Bi1 Sb1 Se3 (C2/m)
functional: LDA
lowest zone-centre optic mode frequency (negative when imaginary): -49.59 cm-1

Br1 Cl1 Cs1 Li1 O8 (R3m)
functional: MACE-MPA-0+D3(BJ) (machine-learned potential)
lowest zone-centre optic mode frequency (negative when imaginary): 29.00 cm-1

Mo1 Ta1 W6 (P4/mmm)
functional: PBEsol
lowest zone-centre optic mode frequency (negative when imaginary): 131.0 cm-1

In3 V4 W1 (P4/mmm)
functional: MACE-MPA-0 (machine-learned potential)
lowest zone-centre optic mode frequency (negative when imaginary): 64.45 cm-1

Ge2 Ru1 V5 (P-4m2)
functional: HSE03
lowest zone-centre optic mode frequency (negative when imaginary): 148.2 cm-1

Hg3 Mg2 S4 Se1 (I-4m2)
functional: PBEsol
lowest zone-centre optic mode frequency (negative when imaginary): 25.28 cm-1

LaAgBiF (P4/nmm)
functional: PET-MAD-S 1.6 (machine-learned potential)
lowest zone-centre optic mode frequency (negative when imaginary): 48.88 cm-1

C5 Mo1 Si3 Ta1 (P3m1)
functional: PET-OMat-S (machine-learned potential)
lowest zone-centre optic mode frequency (negative when imaginary): 51.71 cm-1

Ag1 C1 Mn1 Sc2 (P4/mmm)
functional: PBEsol
remark: not the ground state; doubtful
lowest zone-centre optic mode frequency (negative when imaginary): 87.35 cm-1

Al4 Cu3 Ru1 (P4/mmm)
functional: MACE-MPA-0 (machine-learned potential)
lowest zone-centre optic mode frequency (negative when imaginary): 42.96 cm-1

Cs2 F6 Li1 N1 (Fm-3m), at 9 GPa
functional: r2SCAN
lowest zone-centre optic mode frequency (negative when imaginary): -340.5 cm-1

Ge1 Pt3 Sc1 (P4mm)
functional: MACE-MPA-0 (machine-learned potential)
lowest zone-centre optic mode frequency (negative when imaginary): 81.93 cm-1

Ag1 Cu2 Ni3 (P3m1)
functional: MACE-MPA-0 (machine-learned potential)
lowest zone-centre optic mode frequency (negative when imaginary): 56.82 cm-1

In8P2As4BiSb (I-42m)
functional: PET-OMat-S (machine-learned potential)
lowest zone-centre optic mode frequency (negative when imaginary): 30.35 cm-1

C22H4F8O2 (P-1)
functional: r²SCAN+D3(BJ)
lowest zone-centre optic mode frequency (negative when imaginary): 35.02 cm-1

Mn5 Ni1 (Amm2)
functional: MEAM (force field)
lowest zone-centre optic mode frequency (negative when imaginary): 85.38 cm-1